Computed values

FeAgAs (001) (P4/nmm) (12.0 Å film) was studied in PBEsol (remark: doubtful), where its E_surf equals 0.87 J m-2.
MoSSe (P-3m1) was studied in CHGNet 0.3.0+D3(BJ) (machine-learned potential), where its volume per atom equals 18.6 Å3/atom.